{"formula": "the reaction Rh(MeCp)(chd)* + O* → Rh(cyclo[C(CH2)CHCHCHCH])(chd)* + OH* on Rh(100)", "case": "chd: 1,3-cyclohexadiene", "xc": "harmonic transition-state theory on RPBE//rev-vdW-DF2", "remark": "an adsorbate's ring lies on the surface, and has nearly left its metal", "log10 of the backward rate constant in site⁻¹ s⁻¹ at 300 °C and unit coverages": -10.3}
{"formula": "substitutional Ru at the Co site of the coincident-site heterointerface between Si-terminated CoSi2(111) and a two-layer graphene stack", "case": "substituting for Co 2.4 Å from the interface plane, one solute atom per 1.10 nm², matched at 3:7 surface cells, rotated by 10.9°, graphene strained by 0.1% and 0.1%", "xc": "r2SCAN+rVV10", "remark": "not checked against measurements; an idealized interface, with no sites tried inside the graphene", "bulk-to-segregation-site energy difference for the solute, substitutional in bulk CoSi2 as reference (negative = exothermic segregation) [eV]": -0.50}
{"formula": "hydroxylated (101) face of α-cristobalite SiO2 with 4.9 OH nm⁻² present as single silanols", "case": "band of the symmetric C-H stretch of CH3 bonded to Si (2 modes per cell) at the reacting site after the step O-H* + SiMe3(NC4H8) → O-SiMe2(NC4H8)* + CH4, 1.6 nm² surface cell", "xc": "r2SCAN+rVV10", "remark": "such values missed their lab check in r2SCAN+rVV10; the product may have lower forms", "intensity-weighted ⟨ν̃_harm⟩ [cm-1]": 3016, "band position with Morse anharmonic correction [cm-1]": 2890, "ω_harm (D in place of H) [cm-1]": 2167}
{"formula": "TiSi2", "sg": "Cmcm", "case": "free-standing 1.58 nm thick (010) film, 11 atomic layers, both faces Si-terminated and cut 1.99 Å above the next Ti layer", "xc": "DFT-r2SCAN", "Fermi-level DOS per atom [states/(eV atom)]": 0.358}
{"formula": "amorphous Si46N32C26H28 (SiCN:H, [H] = 21 at.%)", "case": "reaction Si-H + HBr → Si-Br + H2 of one molecule with one Si-H bond, attack at a single representative 1.5 Å bond, on a four-coordinate Si with H at 1.50 Å and C at 1.82, 1.84 and 1.88 Å, departing H bound to 1 Si", "xc": "r2SCAN on r2SCAN+rVV10 geometries", "remark": "the same calculation in r2SCAN+rVV10 missed its lab check on reaction energies; the glass is a bond-switching model; this glass's gap and easiest reactions may be those of defects", "energy of reaction (referenced to the free gas and pristine glass, with the byproduct desorbed to the gas phase, negative when favorable) [eV]": -0.17}
{"formula": "Ir", "sg": "Fm-3m, #225", "case": "(111) cleavage through a layer of substitutional Pt on Ir sites, 3.91 Pt atoms/nm² (1 per 4 primitive surface cells), charge-neutral supercell, cleaved between atomic layers 2.22 Å apart", "xc": "DFT-r2SCAN", "cohesive stress at a rigid separation of 0.25 Å [GPa]": 34.7, "cohesive stress at a rigid separation of 0.45 Å [GPa]": 39.3, "cohesive stress at a rigid separation of 0.65 Å [GPa]": 35.8, "cohesive stress at a rigid separation of 0.9 Å [GPa]": 27.9, "cohesive stress at a rigid separation of 1.4 Å [GPa]": 13.9, "cohesive stress at a rigid separation of 2.2 Å [GPa]": 4.04}
{"formula": "corundum (Al2O3)", "case": "substitutional lanthanum on the aluminum site adjacent to substitutional zirconium on the aluminum site, energetically preferred configuration in each charge state", "xc": "DD-r2SCAN", "remark": "not checked against measurements", "charge-state transition level (+/0) referenced to the VBM [eV]": 7.24, "pressure derivative of the (+1/0) level position above the valence-band maximum [meV/GPa]": 12, "pressure coefficient of EC − ε(+1/0) [meV/GPa]": 38}
{"formula": "Ga-Zn-O in the amorphous phase (Ga:Zn at. ratio 2:1)", "case": "Zn atom (bonded to 4 O; 3.98 Å from the defect) at interstitial H (charge +1; as a hydroxyl; nearest metals Ga at 2.3 Å, Ga at 2.6 Å, Ga at 2.7 Å, Ga at 3.1 Å and Ga at 3.3 Å)", "xc": "DFT-r2SCAN", "remark": "not checked against measurements; a learned potential made the glass; includes a lasting rearrangement of the glass; without the cell's charged background, about 0.2 eV higher per unit of positive charge; with the core hole its sign may differ", "initial-state contribution to the Zn 1s binding energy shift from the average over Zn atoms in the defect-free film [eV]": 0.42, "initial-state chemical shift of the Zn 1s XPS binding energy from the same atom's defect-free value [eV]": 0.15}
{"formula": "the reaction Al(N(CH3)2)2(EtCp)* → Al(N(CH3)2)2* + (EtCp)* on Al-terminated RuAl(100)", "xc": "harmonic transition-state theory on r2SCAN+rVV10//rev-vdW-DF2", "remark": "the same calculation in rev-vdW-DF2 missed its lab check on barriers; an adsorbate's ring lies on the surface, and has nearly left its metal", "200 °C forward rate constant, log10(k/s⁻¹)": 7.3, "300 °C forward rate constant, log10(k/s⁻¹)": 8.5, "400 °C forward rate constant, log10(k/s⁻¹)": 9.4}
{"formula": "monoclinic ZrO2", "sg": "P21/c, #14", "case": "substitutional silicon on the zirconium site adjacent to substitutional strontium on the zirconium site, q = -2", "xc": "DFT-r2SCAN", "remark": "such values missed their lab check", "ΔEB(O 1s) w.r.t. perfect bulk (initial-state approx., 1 atom, 3.1 Å from defect center) [eV]": -0.87, "ΔEB(O 1s) w.r.t. perfect bulk (initial-state approx., 1 atom, 3.2 Å from defect center) [eV]": -0.71, "ΔEB(O 1s) w.r.t. perfect bulk (initial-state approx., 1 atom, 3.4 Å from defect center) [eV]": -0.74, "ΔEB(O 1s) w.r.t. perfect bulk (initial-state approx., 1 atom, 3.5 Å from defect center) [eV]": 0.30, "ΔEB(O 1s) w.r.t. perfect bulk (initial-state approx., 1 atom, 4.0 Å from defect center) [eV]": -0.62, "ΔEB(O 1s) w.r.t. perfect bulk (initial-state approx., 1 atom, 4.1 Å from defect center) [eV]": -0.81}
{"formula": "zinc-blende GaP", "sg": "F-43m", "case": "interstitial Ga, charge +3, atom: Ga with 4 P at 2.38 Å and 6 Ga at 2.89 Å, part of the defect", "xc": "DFT-r2SCAN", "net Bader charge on Ga in the ground state [e]": 0.83}
{"formula": "decomposition of surface-bound CH2CCH to surface-bound CH2 and CHC on aluminum-terminated NiAl(100)", "xc": "harmonic transition-state theory on rev-vdW-DF2", "remark": "this method missed its lab check on barriers", "200 °C forward rate constant, log10(k/s⁻¹)": -6.2, "300 °C forward rate constant, log10(k/s⁻¹)": -2.8, "400 °C forward rate constant, log10(k/s⁻¹)": -0.4, "log10 of the backward rate constant in site⁻¹ s⁻¹ at 300 °C and unit coverages": -1.4}
{"formula": "ZrHfO4", "sg": "Pc, #7", "case": "substitutional yttrium on the hafnium site, polar orthorhombic phase, Hf and Zr in alternate (001) planes, charge 0, spin 1/2, about C1 symmetry, nucleus: Hf with 7 O at 2.09 to 2.21 Å, 2.13 Å from the atom with the most spin", "xc": "PBEsol on HSE06 geometries", "remark": "a lower, rearranged state exists; the defect's images may have set the spin's place; the isotropic part lacks core polarization", "Hf-177 isotropic HFCC [MHz]": -13.7, "dipolar ¹⁷⁷Hf hyperfine coupling constant T (A∥ = a_iso + 2T) [MHz]": -0.39}
{"formula": "initial complex of SiH2ClCH3 with AlH3 on the gas-phase ligand-exchange pathway to SiH3Cl + AlH2(CH3)", "case": "total electron spin 0", "xc": "ωB97X-D3(BJ)", "interatomic distance R(Si-C) for the bond cleaved during the reaction [angstrom]": 1.85, "Si-C Mayer bond order (bond broken by the reaction)": 1.16, "interatomic distance R(Al-H) for the bond cleaved during the reaction [angstrom]": 1.60, "Al-H Mayer bond order (bond broken by the reaction)": 0.92, "silicon–hydrogen distance for the bond that the reaction forms [angstrom]": 3.05, "Mayer bond order of the Si–H bond formed in the reaction": 0.02}
{"formula": "N(CH3)2-precovered Mo(110) (3.6 N(CH3)2 per nm²) with adsorbed Zn(C2H5)2", "case": "supercell area of 1.12 nm²", "xc": "rev-vdW-DF2", "remark": "this method missed its lab check on clean surfaces; the layer rearranges into a higher form than its reference, and a lower one may exist; an adsorbed state may be short-lived; it may split as it lands", "E_ads − E_ads(clean surface), positive if weaker [eV]": 1.21}
{"formula": "Si(100)-(2×1) with Cl-saturated dimers (1 Cl on each dimer Si)", "case": "one impact of a neutral 25 eV Xe atom, along the normal, straight-in line passing 1.91 Å from Si (z = −1.2 Å) and 0.14 Å from Si (z = −2.5 Å), z from the top, slab at 0 K, when the projectile feels its largest force", "xc": "r2SCAN+rVV10 on r2SCAN geometries", "remark": "not checked against measurements; one trajectory, not a mean", "potential energy V (zero for the slab at rest with the projectile far away) [eV]": 9.01}
{"formula": "adsorbate-free RuO2(110)", "case": "ordered monolayer of the carboxylic acid C5H10O2 (R-COOH → RCOO* + H*, R = butyl, H* on a surface anion), 5.1 molecules/nm², 2 per cell", "xc": "rev-vdW-DF2", "remark": "r2SCAN+rVV10's magnetism here may be an artefact; not every molecule is bonded to the surface; protons moved, so the layer isn't quite the equation's product; without spin, though the layer may be magnetic", "number of gauche defects in the tails [per cell]": 0, "average number of bonds to the surface [per molecule]": 1, "average adsorbate–substrate bond length d(O–Ru) [angstrom]": 2.08}
{"formula": "GaN", "case": "substitutional calcium on the gallium site adjacent to a nitrogen monovacancy, charge +1, spin 1/2, about Cs symmetry, nucleus: Ga with 4 N at 1.92 to 1.98 Å, 3.02 Å from the atom with the most spin, mean of 2 alike", "xc": "DFT-HSE06", "remark": "rough, as it's sensitive to the k-mesh; the isotropic part lacks core polarization", "gallium-69 hyperfine parameter along the principal axis of weakest coupling [MHz]": 21.6, "⁶⁹Ga principal hyperfine coupling constant (second largest in magnitude) [MHz]": 22.0, "gallium-69 hyperfine parameter along the principal axis of strongest coupling [MHz]": 27.6}
{"formula": "β-Si3N4(0001) with 6.0 NH2 and 6.0 NH per nm²", "case": "band of the twist of NH2 bonded to Hf and Si (mixed with the rock of NH2 bonded to Hf and Si; one mode per cell) at the reacting site after the step N-Hf(NH2)(NEtMe)2* + NH3 → N-Hf(NH2)2(NEtMe)* + HNEtMe (earlier: Hf(NEtMe)4 binds at N-H and loses NEtMe as HNEtMe, then NH3 replaces the grafted group's NEtMe with NH2, releasing HNEtMe), 1.5 nm² cell", "xc": "rev-vdW-DF2", "remark": "not checked against measurements; the product may have lower forms", "IIR per cell (E ⊥ surface) [km/mol]": 0.0}
{"formula": "monoclinic HfO2", "sg": "P21/c", "case": "Ca on Hf's site next to a vacancy of O, on the O site with 3 Hf neighbours at a mean 2.08 Å, net spin 0 μB at charge +2 and 1 μB at charge +1, in a metastable form at charge +2", "xc": "DFT-HSE06", "remark": "may be a broken-symmetry spin state; one charge is never the lowest (negative U)", "ΔQ (+2/+1) [amu^½ Å]": 3.30, "largest atomic displacement between the +2 and +1 charge states [angstrom]": 0.14}
{"formula": "MoF6 on the fluorinated (111) surface of bixbyite In2O3 carrying 3.4 bridging F atoms per nm²", "case": "non-dissociative adsorption, θ = 0.56 nm⁻²", "xc": "r2SCAN+rVV10", "remark": "not checked against measurements; at best metastable, as a reacted form is lower in r2SCAN+rVV10; a bond of the surface opens", "Ead (negative values indicate attraction to the surface) [eV]": -1.77}
{"formula": "oxygen interstitial close to the amorphous HfO2/amorphous Al2O3 interface", "case": "5.5 Å from interface 1 in a-Al2O3, coordinated by 1 Al and 1 O in the +1 charge state and by 3 Al in the -2 charge state", "xc": "DFT-r2SCAN", "remark": "one site in one model; a metastable level in HSE06; not converged with the cell's size; the same calculation in HSE06 missed its lab check", "(-1/-2) charge transition level above the VBM of amorphous HfO2 [eV]": 1.02}
{"formula": "TiN(111), with a full layer of O in the places of the next N, and H on one O in three", "case": "Cl atom (bonded to Ta; one of 4 alike) of intact adsorbed TaCl5, coverage 1.08 per nm²", "xc": "r2SCAN ΔSCF on r2SCAN+rVV10 geometries", "remark": "its lab check passed, but had no case like this; an idealized termination; a bond of the surface opens", "BE(Cl 2p3/2) relative to the Fermi edge with single-line experimental calibration [eV]": 198.89}
{"formula": "wz-AlN with a cation-site Sb concentration of 8.33%", "case": "zero pressure, single Al44Sb4N48 SQS realization, uniform (no nucleation or domain walls) switching through the layered hexagonal structure", "xc": "r2SCAN+rVV10", "remark": "not checked against measurements; an electronic state is unsure", "reaction energy of polarization switching, E_final − E_initial, without dopant rearrangement [meV per formula unit]": 3.0}